formula & space group & system & functional & remark & ω_max(Γ) [cm-1] \\
\hline
ZnSiN2 & R3m & - & SevenNet-l3i5+D3(BJ) (machine-learned potential) & without LO-TO splitting & 1046 \\
LiInTe2 & P-3m1 & uniaxial strain ∥ [11-20]: -0.75% & LDA & without LO-TO splitting & 258 \\